crystal & case & method & bond length of the newly formed C–F bond in the product state [Å] \\
\hline
F-saturated diamond(100)-(2×1) dimer rows, one F per dimer atom & etch step (*C)2(*CF)CF + F(g) → (*C)(*CF)CF2 + *C• (F• breaking the C-C back bond), 1.01 nm² cell & r2SCAN+rVV10 & 1.33 \\